Within r²SCAN, the (001) surface of Ag2CdSiO4 (I-4) is found to have a surface energy of 0.6 J/m2.
Within r²SCAN, H$_6$Mn$_2$Y (F$\bar{4}$3m) is found to have a largest atomic moment of 4.17 μB, a magnetisation of 0.00 T and a lead of parallel spins over the best other order of -26.4 meV per magnetic atom.
Within HSE, Mg2Mn(CN2)3 (P-3m1) (temperature: 300) is found to have a share of the heat-carrying phonons' scattering that is by four-phonon collisions at 300 K by the Boltzmann equation in HSE06 of 25.0 % and a free path beyond which half of the heat is carried at 300 K by the Boltzmann equation in HSE06 of 14.7 nm.
LaO$_6$RhSrTi (P2$_1$) was studied in revTPSS, where its magnetic moment equals 0.0 μB/atom.
Cs4PbGe3 (P-43n) (temperature: 300) was studied in Boltzmann equation in PET-MAD, on a structure that the potential relaxed and DFT didn't, where its mean width of the phonons, as a share of their frequency, at 300 K by the Boltzmann equation in a learned potential equals 5.92 % and its share of the heat-carrying phonons' scattering that is by four-phonon collisions at 300 K by the Boltzmann equation in a learned potential equals 11.2 %.
Be$_2$CdTe$_3$(110) surface (Cmc2$_1$) was studied in r2SCAN+rVV10, where its ionization potential equals 5.5 eV.
BiTe$_3$Y$_2$ (P$\bar{4}$m2) was studied in r2SCAN+rVV10, where its volume equals 29 Å³/atom.
Au$_2$Be$_3$ (Cmcm) (wavelength: 633, thickness: 10) was studied in r2SCAN, from the optical spectrum, where its plasma energy of the free electrons equals 7.30 eV.
sulvanite-type copper tantalum selenide (carriers: holes) was studied in a thermal average over PBEsol's bands (fitted to HSE06's, with spin-orbit coupling), where its holes' conductivity mass on HSE06's bands equals 0.792 mₑ.
YTaPt2Sn2 (I-42d) was studied in r²SCAN, where its shear modulus equals 65 GPa and its Young's modulus equals 169 GPa.
Within r2SCAN+U, AgIO$_6$Pb$_2$ (Pa$\bar{3}$) is found to have a density of 8.18 g/cm³ and an energy above competing phases of 11 meV/atom.
B1 scandium arsenide was studied in r2SCAN, with independent particles, where its film's extinction coefficient k at 365 nm equals 2.16 and its film's refractive index n at 365 nm equals 2.92.
Within r²SCAN, ScSe$_2$Te$_2$Y (P2$_1$/c) is found to have a volume of 28 Å³/atom.
Within r2SCAN+rVV10, Al$_2$As$_4$MgSi (I$\bar{4}$) is found to have a calculated band gap of 1.5 eV.
Within r²SCAN, F$_3$GeRb(110) surface (Pna2$_1$) is found to have a surface energy of 0.2 J/m2.
Experiment gives GaN (P63mc) a formation enthalpy of -160 kJ/mol, or -0.85 eV/atom. Within r²SCAN, GaN (gallium(III) nitride) is found to have a formation energy of -0.7 eV/atom.